Computed values

With DFT-PBEsol, we obtain for cubic CoIrZrMg in F-43m ((110) in-plane biaxial strain of +3%, no out-of-plane cell relaxation) a density of states within about 0.2 eV of the Fermi energy of 0.387 states/eV per atom, a mean magnitude of the group velocity on the Fermi surface of 3.188 10⁵ m/s, a strain energy E_s of 30.69 meV/atom and a mean in-plane stress (negative in compression) of 9.949 GPa. With DFT (LDA), we obtain for trigonal Ti3C2N in P-3m1 (+1.6% uniaxial strain parallel to [1-100]) a density of states within about 0.2 eV of the Fermi energy of 0.242 states/eV per atom. With hybrid DFT (HSE06), we obtain for orthorhombic PtNb in Pmma (uniaxial ε_[001] = +1.6%, ε_⊥ = 0) a density of states within about 0.2 eV of the Fermi energy of 0.637 states/eV per atom, a mean magnitude of the group velocity on the Fermi surface of 4.871 10⁵ m/s, a strain energy E_s of 5.289 meV/atom and a σ_uniaxial (tensile > 0) of 6.227 GPa. Calculations on tetragonal MnCu4Se4 in I-42m with DFT-PBEsol yield a density of states within about 0.2 eV of the Fermi energy of 0.349 states/eV per atom, a spin polarisation in the vicinity of the Fermi level of 92.04 %, a G_H of 27.18 GPa, a Young's modulus (Voigt–Reuss–Hill average) of 72.77 GPa, a second-order elastic constant C11 of 100.8 GPa and a second-order elastic constant C12 of 58.55 GPa. Calculations on hexagonal MoNbCN in P-6m2 with MN15-L yield a density of states within about 0.2 eV of the Fermi energy of 0.302 states/eV per atom. Calculations on Sc2MoB6 in P6/mmm with rSCAN yield a density of states within about 0.2 eV of the Fermi energy of 0.152 states/eV per atom. With hybrid DFT (HSE06), we obtain for tetragonal WHf2B2 in P4/mbm (at the lattice parameters of Ta2WB2) a density of states within about 0.2 eV of the Fermi energy of 0.335 states/eV per atom. Calculations on hexagonal SnNi2Sb in P-6m2 with LAK yield a density of states within about 0.2 eV of the Fermi energy of 0.503 states/eV per atom and a mean magnitude of the group velocity on the Fermi surface of 6.476 10⁵ m/s. With HSE12+SOC, we obtain for TiSi in P4/mmm a density of states within about 0.2 eV of the Fermi energy of 0.346 states/eV per atom and a mean magnitude of the group velocity on the Fermi surface of 6.159 10⁵ m/s. Calculations on hexagonal SnNi in P6_3/mmc (at the lattice parameters of IrSn) with SCAN yield a density of states within about 0.2 eV of the Fermi energy of 0.595 states/eV per atom, a spin polarisation in the vicinity of the Fermi level of -3.42 % and a largest local spin magnetic moment μ_spin of 0.111 μB. Calculations on tetragonal ordered W0.5Mo0.5Pt in I4/mmm with DFT (r2SCAN) yield a density of states within about 0.2 eV of the Fermi energy of 0.719 states/eV per atom, a mean magnitude of the group velocity on the Fermi surface of 4.015 10⁵ m/s, a direction-averaged Drude plasma frequency of 5.168 eV, a basal-plane Drude plasma energy ħω_p of 5.046 eV, a Drude plasma energy ħω_p along the c axis of 5.404 eV and a ρ × λ (directional average) of 9.537 10⁻¹⁶ Ω m². With hybrid DFT (HSE06), we obtain for hexagonal Au3Ta in P6_3/mmc a density of states within about 0.2 eV of the Fermi energy of 0.613 states/eV per atom. Calculations on orthorhombic GaZnScSi in Pmmm with DFT-PBEsol yield a density of states within about 0.2 eV of the Fermi energy of 0.388 states/eV per atom, a mean magnitude of the group velocity on the Fermi surface of 6.624 10⁵ m/s, a G_H of 49.82 GPa, a Young's modulus (Voigt–Reuss–Hill average) of 127.1 GPa, a direction-averaged Drude plasma frequency of 6.770 eV and a ρ × λ (directional average) of 9.436 10⁻¹⁶ Ω m². With DFT (LDA), we obtain for Li2RuIn in F-43m a density of states within about 0.2 eV of the Fermi energy of 0.513 states/eV per atom, a mean magnitude of the group velocity on the Fermi surface of 4.454 10⁵ m/s, a G_H of 29.67 GPa, a Young's modulus (Voigt–Reuss–Hill average) of 80.03 GPa, a second-order elastic constant C11 of 102.8 GPa and a second-order elastic constant C12 of 80.98 GPa. With hybrid DFT (HSE06), we obtain for tetragonal Al3BaSi in I4mm (at the lattice parameters of BaGa3Si) a density of states within about 0.2 eV of the Fermi energy of 0.230 states/eV per atom. With rev-vdW-DF2, we obtain for tetragonal PtRh2LaB in P4/mmm a density of states within about 0.2 eV of the Fermi energy of 0.207 states/eV per atom, a G_H of 53.71 GPa, a Young's modulus (Voigt–Reuss–Hill average) of 146.3 GPa, a second-order elastic constant C11 of 269.1 GPa, a second-order elastic constant C12 of 141.5 GPa and a second-order elastic constant C13 of 114.2 GPa.